First-principles data

Crystal & Symmetry & System & Theory & Bandgap (GGA-PBE) [eV] \\
\hline
hexagonal TiS & P6$_{3}$/mmc & compare: structure & DFT-PBE & 0.00 \\
Heusler YPd$_{2}$Sb & - & compare: elements & DFT-PBE & 0.00 \\
orthorhombic Mg$_{3}$Cu$_{2}$Sn$_{3}$ & Imm2 & compare: mixture & DFT-PBE & 0.00 \\
orthorhombic ZnAl$_{2}$ & Pnma & compare: mixture & DFT-PBE & 0.00 \\